[PBEsol ΔSCF on HSE06 geometries] Al0.25Ga0.75N with Si3N4 films on its polar faces, N atom (bonded to 2 Al at 1.83 to 1.99 Å and 2 Ga at 1.90 to 1.91 Å; 4.6 Å from the defect's centre; 1.3 Å into the Al0.25Ga0.75N from the interface at the N face (000-1) of Al0.25Ga0.75N) at an N vacancy (charge +1; 5.8 Å into the Al0.25Ga0.75N from the interface at the N face (000-1) of Al0.25Ga0.75N) in a stack (remark: atoms' shifts narrowly missed their lab check; one small model of the interface): core-level N 1s binding-energy shift (relative to the mean line inside the Al0.25Ga0.75N without the defect) = 0.04 eV, initial-state part of the N 1s shift (relative to the mean line inside the Al0.25Ga0.75N without the defect) = -0.18 eV, final-state (screening) part of the N 1s shift (relative to the mean line inside the Al0.25Ga0.75N without the defect) = 0.22 eV
[r2SCAN ΔSCF] AlN, Mg_Al–Y_Al center, charge -1, atom: N with 2 Al at 1.81 Å, 1 Mg at 2.03 Å and 1 Y at 2.12 Å, 2.0 Å from the defect (remark: such values missed their lab check): core-level N 1s binding-energy shift (relative to the perfect crystal) = -1.68 eV, initial-state part of the N 1s shift (relative to the perfect crystal) = -1.50 eV, final-state (screening) part of the N 1s shift (relative to the perfect crystal) = -0.18 eV
[PBEsol ΔSCF on r2SCAN+rVV10 geometries] adsorbate-free hexagonal La2O3(0001), N atom (bonded to H and 2 Si, and to La of the surface) of intact adsorbed SiMe3(NHSiMe3), coverage 0.83 per nm² (remark: not checked against measurements; a little less sure, as it converged slowly): core-level N 1s binding-energy shift (relative to N bonded to H and 2 Si in gaseous SiMe3(NHSiMe3)) = -0.46 eV
[HSE06 ΔSCF on r2SCAN+rVV10 geometries] hydroxylated monoclinic HfO2(-111), with 2.3 terminal OH and 2.3 bridging OH per nm², N atom (in C8H24N4Ta; bonded to 2 C and Ta, and to Hf of the surface) of the adsorbed product of the step O-H* + Ta(NMe2)5 → O-Ta(NMe2)4* + HNMe2, coverage 0.76 per nm² (remark: not checked against measurements; the product may have lower forms): core-level N 1s binding-energy shift (relative to N bonded to 2 C and Ta in gaseous Ta(NMe2)5, a mean over 5 such atoms) = -0.05 eV
[HSE06 ΔSCF on r2SCAN geometries] wurtzite GaN (P63mc), Be on Ga's site next to interstitial Li, charge 0, atom: N with 1 Be at 1.70 Å and 3 Ga at 1.94 to 1.95 Å, 1.7 Å from the defect (remark: such values missed their lab check): core-level N 1s binding-energy shift (relative to the perfect crystal) = -0.35 eV
[r2SCAN ΔSCF on r2SCAN+rVV10 geometries] Si0.5Ge0.5(100), with OH on each dimer's Si and H on its Ge, on alternate sides of the row, N atom (in N2, which has no bond to the surface; bonded to N; accepting an H bond from O; one of 2 alike) of reacted N2O (split into N2 (with no bond to the surface) and O (on Si)), coverage 0.82 per nm² (remark: not checked against measurements; one random arrangement of the alloy; other products may be lower; less sure, as electrons probably drifted into a level that the hole pulls down; a charge-transfer final state, so the main line may lie higher): core-level N 1s binding-energy shift (relative to N bonded to N in gaseous N2O) = -2.84 eV, final-state (screening) part of the N 1s shift (relative to N bonded to N in gaseous N2O) = -3.02 eV
[r2SCAN ΔSCF on HSE06 geometries] Si3N4 on (001) silicon, N atom (bonded to 1 H at 1.02 Å and 2 Si at 1.70 to 1.73 Å; 0.5 Å from the defect's centre; 0.1 Å into the amorphous Si3N4 from the interface) at an N dangling bond (backed by two Si) with added H (charge +2; 0.1 Å into the amorphous Si3N4 from the interface) in a stack (remark: atoms' shifts narrowly missed their lab check; one small model of the interface; includes a wider rearrangement of the stack): core-level N 1s binding-energy shift (relative to the mean line inside the amorphous Si3N4 without the defect) = 1.00 eV
[r2SCAN ΔSCF on r2SCAN+rVV10 geometries] β-Si3N4 (0001) with surface densities of 6.0 nm⁻² for NH2 and 6.0 nm⁻² for NH, N atom (in C2H10N3Si; bonded to H, N and Si) of the adsorbed product of the step N-SiH(NMe2)2* + N2H4 → N-SiH(NMe2)(NHNH2)* + HNMe2 (earlier: SiH(NMe2)3 binds at N-H and loses NMe2 as HNMe2), coverage 0.67 per nm² (remark: not checked against measurements; the product may have lower forms): core-level N 1s binding-energy shift (relative to N bonded to 2 H and N in gaseous N2H4) = -2.75 eV, initial-state part of the N 1s shift (relative to N bonded to 2 H and N in gaseous N2H4) = -0.73 eV, final-state (screening) part of the N 1s shift (relative to N bonded to 2 H and N in gaseous N2H4) = -2.02 eV
[r2SCAN ΔSCF on r2SCAN+rVV10 geometries] dried a-SiO2 with strained, exposed Si atoms and 1.4 free OH groups per nm², N atom (bonded to 2 C and Ta; one of 3 alike) of intact adsorbed Ta(NMe2)5, coverage 0.69 per nm² (remark: not checked against measurements; one small patch, and a learned potential made the glass; the surface is metastable, as it has a lower form; at best metastable, as a reacted form is lower): core-level N 1s binding-energy shift (relative to N bonded to 2 C and Ta in gaseous Ta(NMe2)5, a mean over 5 such atoms) = 1.49 eV, initial-state part of the N 1s shift (relative to N bonded to 2 C and Ta in gaseous Ta(NMe2)5, a mean over 5 such atoms) = 2.18 eV, final-state (screening) part of the N 1s shift (relative to N bonded to 2 C and Ta in gaseous Ta(NMe2)5, a mean over 5 such atoms) = -0.69 eV
[r2SCAN ΔSCF on r2SCAN+rVV10 geometries] am-Al2O3 with a surface OH concentration of 7.2 per nm², N atom (bonded to 2 C and Ta; one of 4 alike) of intact adsorbed Ta(NMe2)5, coverage 0.45 per nm² (remark: not checked against measurements; one small patch, and a learned potential made the glass; the surface is metastable, as it has a lower form; partly dissociated, with a bond stretched by over 18%; at best metastable, as a reacted form is lower; a bond of the surface opens): core-level N 1s binding-energy shift (relative to N bonded to 2 C and Ta in gaseous Ta(NMe2)5, a mean over 5 such atoms) = -0.47 eV, initial-state part of the N 1s shift (relative to N bonded to 2 C and Ta in gaseous Ta(NMe2)5, a mean over 5 such atoms) = 0.28 eV, final-state (screening) part of the N 1s shift (relative to N bonded to 2 C and Ta in gaseous Ta(NMe2)5, a mean over 5 such atoms) = -0.75 eV
[PBEsol ΔSCF on r2SCAN+rVV10 geometries] F–Si(100)(2×1) with one Si–F bond per dimer atom, N atom (bonded to 2 C and Zr, and to Si of the surface) of intact adsorbed Zr(NMe2)4, coverage 0.85 per nm² (remark: not checked against measurements; at best metastable, as a reacted form is lower): core-level N 1s binding-energy shift (relative to N bonded to 2 C and Zr in gaseous Zr(NMe2)4) = 2.05 eV
[r2SCAN ΔSCF on r2SCAN+rVV10 geometries] bare monoclinic ZrO2(-111), N atom (bonded to 2 C and Zr; one of 2 alike) of intact adsorbed Zr(NMe2)4, coverage 0.75 per nm² (remark: not checked against measurements; at best metastable, as a reacted form is lower): core-level N 1s binding-energy shift (relative to N bonded to 2 C and Zr in gaseous Zr(NMe2)4) = -0.55 eV, initial-state part of the N 1s shift (relative to N bonded to 2 C and Zr in gaseous Zr(NMe2)4) = 0.42 eV, final-state (screening) part of the N 1s shift (relative to N bonded to 2 C and Zr in gaseous Zr(NMe2)4) = -0.97 eV
[r2SCAN ΔSCF on r2SCAN+rVV10 geometries] hydroxylated anatase TiO2(001) at a terminal OH coverage of 4.7 nm⁻², N atom (in C7H11NTi; bonded to 2 C and Ti) of the adsorbed product of the step O-H* + O-Ti(C5H5)(NMe2)2* → (O)2Ti(C5H5)(NMe2)* + HNMe2 (earlier: TiCp(NMe2)3 binds at O-H and loses NMe2 as HNMe2), coverage 0.78 per nm² (remark: not checked against measurements; the real surface's full reconstruction is left out; the product may have lower forms): core-level N 1s binding-energy shift (relative to N bonded to 2 C and Ti in gaseous TiCp(NMe2)3) = 0.14 eV, initial-state part of the N 1s shift (relative to N bonded to 2 C and Ti in gaseous TiCp(NMe2)3) = 1.19 eV, final-state (screening) part of the N 1s shift (relative to N bonded to 2 C and Ti in gaseous TiCp(NMe2)3) = -1.05 eV
[RPBE ΔSCF on r2SCAN+rVV10 geometries] adsorbate-free Cu(111), N atom (bonded to 2 C and Si) of intact adsorbed SiH2(NEt2)2, coverage 0.67 per nm² (remark: not checked against measurements): core-level N 1s binding-energy shift (relative to N bonded to 2 C and Si in gaseous SiH2(NEt2)2, after adding the adsorbate-free surface's work function) = -0.56 eV
[PBEsol ΔSCF on HSE06 geometries] GaN with Si3N4 films on its polar faces, N atom (bonded to 1 H at 1.02 Å and 2 Si at 1.69 to 1.72 Å; 2.8 Å from the defect's centre; 2.8 Å into the amorphous Si3N4 from the interface at the Ga face (0001) of GaN) at an N dangling bond (backed by two Si and one Ga) (charge -1; 1.1 Å into the amorphous Si3N4 from the interface at the Ga face (0001) of GaN) in a stack (remark: atoms' shifts narrowly missed their lab check; one small model of the interface): core-level N 1s binding-energy shift (relative to the same atom without the defect) = -0.76 eV, initial-state part of the N 1s shift (relative to the same atom without the defect) = -0.76 eV, final-state (screening) part of the N 1s shift (relative to the same atom without the defect) = 0.00 eV
[HSE06 ΔSCF on r2SCAN+rVV10 geometries] hydroxylated rutile SnO2(110), with 4.7 terminal OH and 4.7 bridging OH per nm², N atom (in H3N2; bonded to 2 H and N; accepting an H bond from O, donating an H bond to O) of the adsorbed product of the step OH* + N2H4 → NHNH2* + H2O, coverage 0.78 per nm² (remark: not checked against measurements; the product may have lower forms): core-level N 1s binding-energy shift (relative to N bonded to 2 H and N in gaseous N2H4) = -0.22 eV
[PBEsol ΔSCF on r2SCAN geometries] monoclinic HfO2(001) between TaN(001) electrodes, N atom (bonded to 5 Ta at 2.06 to 2.21 Å; 2.4 Å from the defect's centre; 2.1 Å into the electrode from the electrode's outer plane) at interstitial O (3.4 Å into the electrode from the electrode's outer plane) in a stack (remark: atoms' shifts narrowly missed their lab check; one small model of the interface; the stack has a lower, rebuilt form; includes a wider rearrangement of the stack): core-level N 1s binding-energy shift (relative to the same atom without the defect) = -0.78 eV, initial-state part of the N 1s shift (relative to the same atom without the defect) = -0.80 eV, final-state (screening) part of the N 1s shift (relative to the same atom without the defect) = 0.02 eV
[r2SCAN ΔSCF on r2SCAN+rVV10 geometries] Ru(0001) with one fcc-bound H atom per top-layer Ru atom, N atom (in a molecule with no bond to the surface; bonded to 2 C and Si) of intact adsorbed SiMe3(NEt2), coverage 0.99 per nm² (remark: not checked against measurements; at best metastable, as a reacted form is lower; the hole is probably overscreened in this small cell): core-level N 1s binding-energy shift (relative to N bonded to 2 C and Si in gaseous SiMe3(NEt2), after adding the adsorbate-free surface's work function) = -0.78 eV, final-state (screening) part of the N 1s shift (relative to N bonded to 2 C and Si in gaseous SiMe3(NEt2), after adding the adsorbate-free surface's work function) = -1.56 eV
[r2SCAN ΔSCF] h-BN (P63/mmc), Mg on B's site next to Si on B's site, at the measured lattice, charge 0, atom: N with 1 B at 1.39 Å, 1 Si at 1.61 Å and 1 Mg at 1.97 Å, 1.6 Å from the defect (remark: such values missed their lab check): core-level N 1s binding-energy shift (relative to the perfect crystal) = -2.01 eV, initial-state part of the N 1s shift (relative to the perfect crystal) = -1.83 eV, final-state (screening) part of the N 1s shift (relative to the perfect crystal) = -0.18 eV
[RPBE ΔSCF on r2SCAN+rVV10 geometries] adsorbate-free W(110), N atom (bonded to 3 C, and to W of the surface) of intact adsorbed NEt3, coverage 0.88 per nm² (remark: not checked against measurements): core-level N 1s binding-energy shift (relative to N bonded to 3 C in gaseous NEt3, after adding the adsorbate-free surface's work function) = 0.60 eV
[r2SCAN ΔSCF on r2SCAN+rVV10 geometries] pristine GaAs (110) facet, N atom (bonded to 2 C and Hf, and to Ga of the surface; one of 2 alike) of intact adsorbed Hf(NMe2)4, coverage 0.74 per nm² (remark: not checked against measurements): core-level N 1s binding-energy shift (relative to N bonded to 2 C and Hf in gaseous Hf(NMe2)4) = 0.77 eV, initial-state part of the N 1s shift (relative to N bonded to 2 C and Hf in gaseous Hf(NMe2)4) = 2.47 eV, final-state (screening) part of the N 1s shift (relative to N bonded to 2 C and Hf in gaseous Hf(NMe2)4) = -1.70 eV
[RPBE ΔSCF on r2SCAN+rVV10 geometries] adsorbate-free Co(0001), N atom (bonded to H and 2 C, and to Co of the surface) of intact adsorbed HNMe2, coverage 1.19 per nm² (remark: not checked against measurements): core-level N 1s binding-energy shift (relative to N bonded to H and 2 C in gaseous HNMe2, after adding the adsorbate-free surface's work function) = -0.18 eV
[r2SCAN ΔSCF on r2SCAN+rVV10 geometries] pristine β-Ga2O3(010), N atom (bonded to 2 C and Hf) of intact adsorbed Hf(NMe2)4, coverage 0.73 per nm² (remark: not checked against measurements; the surface is metastable, as it has a lower form; partly dissociated, with a bond stretched by over 18%; a bond of the surface opens): core-level N 1s binding-energy shift (relative to N bonded to 2 C and Hf in gaseous Hf(NMe2)4) = 0.66 eV, initial-state part of the N 1s shift (relative to N bonded to 2 C and Hf in gaseous Hf(NMe2)4) = 1.60 eV, final-state (screening) part of the N 1s shift (relative to N bonded to 2 C and Hf in gaseous Hf(NMe2)4) = -0.94 eV